Within DFT-LDA, InAl<sub>2</sub>As<sub>3</sub> (P3m1, no. 156) is found to have a directional harmonic mean hole mass ⟨1/m<sub>h</sub>*⟩⁻¹ of 0.162 m0.
Within r2SCAN meta-GGA, cristobalite-like BPO<sub>4</sub> (remark: doubtful) is found to have a directional harmonic mean hole mass ⟨1/m<sub>h</sub>*⟩⁻¹ of 3.624 m0.
Within DFT (PBEsol), ordered In<sub>0.5</sub>Ga<sub>0.5</sub>N (P3m1, no. 156) (+1.2% equibiaxial strain in (0001)) is found to have a directional harmonic mean hole mass ⟨1/m<sub>h</sub>*⟩⁻¹ of 0.137 m0, an isotropic shear modulus μ (Hill approximation) of 70.53 GPa, an isotropic Young's modulus in the Voigt–Reuss–Hill (VRH) scheme of 182.0 GPa, a second-order elastic constant C<sub>11</sub> of 236.8 GPa and a second-order elastic constant C<sub>12</sub> of 96.13 GPa.
zircon LuVO<sub>4</sub> was studied in DFT (PBEsol) (remark: doubtful), where its directional harmonic mean hole mass ⟨1/m<sub>h</sub>*⟩⁻¹ equals 6.748 m0.
InAlO<sub>3</sub> (R3m, no. 160) (+1.2% equibiaxial strain in (0001)) was studied in PW91 (remark: doubtful), where its directional harmonic mean hole mass ⟨1/m<sub>h</sub>*⟩⁻¹ equals 1.721 m0.
Within vdW-DF-C09, MgSe (Cmc2<sub>1</sub>, no. 36) is found to have a directional harmonic mean hole mass ⟨1/m<sub>h</sub>*⟩⁻¹ of 0.514 m0.
Within DFT (PBEsol), Ga2AlAs3 (I-4m2) is found to have a directional harmonic mean hole mass ⟨1/m<sub>h</sub>*⟩⁻¹ of 0.126 m0.
Within GLLB-SC, GeC (R-3m) is found to have a directional harmonic mean hole mass ⟨1/m<sub>h</sub>*⟩⁻¹ of 0.305 m0.